Calculations on a neutral Cu-on-La antisite in Ca2LaCu (space group P4mm) (32-atom cell, from the pure elements) with optPBE-vdW (remark: doubtful: it includes the strain energy of another functional's geometry) yield a formation enthalpy of 0.61 eV.
With r2SCAN meta-GGA, we obtain for a neutral Al vacancy in Sc2IrAl (space group Fm-3m) (32-atom cell, from the pure elements) a formation enthalpy of 0.56 eV.